{"compound": "intermetallic ZrCuIn", "space_group": "P63/mmc", "method": "DFT (LDA)", "V/N [Å³/atom]": 17.3}
{"compound": "NaTlSSe", "space_group": "I212121", "method": "MACE-MPA-0 (machine-learned potential)", "remark": "doubtful: it relaxed to a cell whose proportions differ from the given one's by over 8%", "V/N [Å³/atom]": 31.4}
{"compound": "Nb2BP", "space_group": "P63/mmc", "method": "MS-PBEl", "V/N [Å³/atom]": 14.1}
{"compound": "intermetallic PdCu2", "space_group": "C2/m", "system": "+1.2% uniaxial strain along [100]", "method": "DFT-r2SCAN", "V/N [Å³/atom]": 12.7}